DFT results

When gaseous VMe (name: methylvanadium) is calculated with CCSD(T)//ωB97X-D3(BJ) (remark: not checked against measurements; a structure keeps a stray imaginary mode), the AIE is 6.74 eV.
We ran PBE0-D3(BJ)//ωB97X-D3(BJ) on gaseous Pt(CO)2(OH2) (name: aquadicarbonylplatinum) (remark: not checked against measurements; a structure keeps a stray imaginary mode) and found that its AIE is 7.93 eV.
When gaseous Rh(C2Me2) (name: (2-butyne)rhodium) is calculated with ωB97M-V//ωB97X-D3(BJ) (remark: not checked against measurements; a ground state's spin is unsure), the AIE is 6.83 eV.
When gaseous CH2(SiCl3)2 (name: bis(trichlorosilyl)methane) is calculated with CCSD(T)//ωB97X-D3(BJ), the AIE is 10.76 eV and the EA_ad is 0.60 eV.
We ran r2SCAN-D4//ωB97X-D3(BJ) on gaseous MoCp2Cl (name: chlorobis(cyclopentadienyl)molybdenum) (remark: not checked against measurements; a ground state's spin is unsure) and found that its AIE is 6.22 eV.
We ran B2GP-PLYP-D3(BJ)//ωB97X-D3(BJ) on gaseous GaCl(NEtMe) (name: chloro(ethylmethylamido)gallium) (remark: not checked against measurements; the ion is at best metastable) and found that its AIE is 6.91 eV.
When gaseous nBuOH (name: 1-butanol) is calculated with ωB97M-V//ωB97X-D3(BJ) (remark: not checked against measurements), the first adiabatic ionization energy (cation relaxes to a rearranged structure) is 9.41 eV.
When gaseous SI2 (name: sulfur diiodide) is calculated with B2GP-PLYP-D3(BJ)//ωB97X-D3(BJ), the AIE is 8.60 eV.
We ran PBE0-D3(BJ)//ωB97X-D3(BJ) on gaseous Rh(acac)2 (name: bis(acetylacetonato)rhodium) (remark: not checked against measurements; a ground state's spin is unsure) and found that its AIE is 7.34 eV.
We ran r2SCAN-D4//ωB97X-D3(BJ) on gaseous Mo(O)Et (name: ethyloxomolybdenum) (remark: not checked against measurements; a ground state's spin is unsure) and found that its first adiabatic ionization energy (cation relaxes to a rearranged structure) is 7.34 eV, its EA_ad is 0.77 eV and its vertical electron detachment energy of the anion is 0.82 eV.
We ran ωB97M-V//ωB97X-D3(BJ) on gaseous ZnCl(OMe2) (name: chloro(dimethyl ether)zinc) (remark: not checked against measurements) and found that its AIE is 6.26 eV.
When gaseous HfF3(SMe2) (name: (dimethyl sulfide)trifluorohafnium) is calculated with ωB97M-V//ωB97X-D3(BJ) (remark: not checked against measurements), the AIE is 5.63 eV.
When gaseous FeOBr (name: bromooxoiron) is calculated with PBE0-D3(BJ)//ωB97X-D3(BJ) (remark: not checked against measurements; the double hybrid and the other functionals disagree), the AIE is 10.13 eV.
When gaseous GaH2Me (name: dihydrido(methyl)gallium) is calculated with CCSD(T)//ωB97X-D3(BJ) (remark: not checked against measurements), the AIE is 9.39 eV, the EA_ad is 0.10 eV and the vertical electron detachment energy of the anion is 0.73 eV.
We ran ωB97M-V//ωB97X-D3(BJ) on gaseous GeH2I2 (name: diiodogermane) (remark: not checked against measurements) and found that its first adiabatic ionization energy (cation relaxes to a rearranged structure) is 9.17 eV and its EA_ad is 1.59 eV.
When gaseous Ga(NH2)3 (name: triamidogallium) is calculated with CCSD(T)//ωB97X-D3(BJ) (remark: not checked against measurements), the AIE is 8.86 eV.
When gaseous RuF(CO)2 (name: dicarbonylfluororuthenium) is calculated with r2SCAN-D4//ωB97X-D3(BJ) (remark: not checked against measurements; a ground state's spin is unsure), the AIE is 9.28 eV.
When gaseous CH3CF3 (name: 1,1,1-trifluoroethane) is calculated with r2SCAN-D4//ωB97X-D3(BJ), the AIE is 11.93 eV.
When gaseous Zn(NHtBu) (name: (tert-butylamido)zinc) is calculated with ωB97M-V//ωB97X-D3(BJ) (remark: not checked against measurements; the ion is at best metastable), the AIE is 7.39 eV.
When gaseous RhOBr (name: bromooxorhodium) is calculated with r2SCAN-D4//ωB97X-D3(BJ) (remark: not checked against measurements; a ground state's spin is unsure), the AIE is 9.43 eV.
We ran ωB97M-V//ωB97X-D3(BJ) on gaseous InCl2(OtBu) (name: (tert-butoxo)dichloroindium) (remark: not checked against measurements; the ion is at best metastable) and found that its AIE is 9.16 eV.
We ran ωB97M-V//ωB97X-D3(BJ) on gaseous Si2H3 (name: disilenyl radical) and found that its AIE is 7.32 eV and its EA_ad is 2.08 eV.
We ran CCSD(T)//ωB97X-D3(BJ) on gaseous AsH (name: arsenic monohydride) and found that its AIE is 9.55 eV.
When gaseous WFCl2 (name: dichlorofluorotungsten) is calculated with r2SCAN-D4//ωB97X-D3(BJ) (remark: not checked against measurements; a ground state's spin is unsure), the AIE is 8.13 eV, the EA_ad is 1.42 eV and the vertical electron detachment energy of the anion is 2.37 eV.